Simulation summary

Ga2BN3 [Amm2]; r2SCAN+rVV10; mean nearest-neighbour (NN) distance of gallium for a coordination number of 3 1.845 Å